Calculated properties

orthorhombic Ba2ZnSi3 in Fmmm, no. 69 / r²SCAN / wavelength of the dip in reflectivity 700 nm / R_min at the reflectivity dip 30 %